{"compound": "alpha-quartz SiO2", "space_group": "P3221", "system": "N on O's site next to P on Si's site, in its lowest form at each charge", "method": "HSE06", "remark": "the supercell may bias an open shell's anisotropy; not checked against measurements", "defect level E(+1/0) − E_v, hydrostatic strain with ΔV/V₀ = -1.5% [eV]": 1.648, "defect level E(+1/0) − E_v, hydrostatic strain with ΔV/V₀ = +1.5% [eV]": 1.617, "(+1/0) charge transition level above the VBM at -2% biaxial strain in the (001) plane [eV]": 1.681, "(+1/0) charge transition level above the VBM at +2% biaxial strain in the (001) plane [eV]": 1.565, "defect level E(+1/0) − E_v in the most stable orientation, uniaxially stressed along [100] to -1% strain [eV]": 1.650, "defect level E(+1/0) − E_v in the most stable orientation, uniaxially stressed along [100] to +1% strain [eV]": 1.618}
{"compound": "Ru (0001), bare", "system": "reaction Hf(OtBu)4 → Hf(OtBu)3* + OtBu* (Hf(OtBu)4 = tetrakis(tert-butoxo)hafnium) at a full inhibitor layer of ethanol (bound by EtOH → C2H5O* + ½ H2; 5.7 per nm²), less one molecule per cell,, 1.57 nm² cell, gas at 10 Pa", "method": "transition-state theory on rev-vdW-DF2//r²SCAN+rVV10", "remark": "not checked against measurements; from a constrained structure, not a true saddle; the final products' energy is unknown; the inhibitors move aside, over an unknown barrier; with estimated vibrations", "log10 of net reaction events per site per second at 150 °C, disregarding competing reactions": -39.1, "log10 of net reaction events per site per second at 250 °C, disregarding competing reactions": -32.7, "log10 of net reaction events per site per second at 350 °C, disregarding competing reactions": -28.3}
{"compound": "amorphous-phase InGaZnO4", "system": "O atom (neighbours Ga at 1.81 Å (which has 4 O), Zn at 1.96 Å (4 O), In at 2.00 Å (4 O); 2.56 Å from the defect) at an O vacancy (charge +2; the missing O was bonded to 2 In and 1 Zn; nearest metals In at 2.0 Å, In at 2.1 Å, Zn at 2.8 Å, Zn at 3.5 Å and Ga at 3.6 Å), 1 eV broadening, energy scale calibrated to ZnO's measured peak", "method": "LAK with a full core hole on r²SCAN geometries", "remark": "such values missed their lab check; a learned potential made the glass; includes a lasting rearrangement of the glass", "oxygen K-edge XAS onset (0.25 Mb cross-section threshold) [eV]": 530.84, "E_centroid (O K-edge XAS, 528–548 eV) [eV]": 538.59, "position of the 1st of 3 absorption peaks at the O K edge [eV]": 536.4, "O K-edge absorption peak energy (2nd of 3 peaks) [eV]": 539.1, "energy of the 3rd of 3 absorption maxima at the oxygen K edge [eV]": 544.7}
{"compound": "dimerized Si(100)-(2×1) surface saturated with one H atom per dimer atom", "system": "inhibitor layer of 3-hexyne (bound by hexyne + H* → C6H11*), 1.18 nm² cell, 0.8 molecules per nm²", "method": "r²SCAN+rVV10", "remark": "this layer may not form", "highest occupied level of the slab relative to vacuum [eV]": -4.87, "conduction band minimum of the slab relative to vacuum [eV]": -3.19}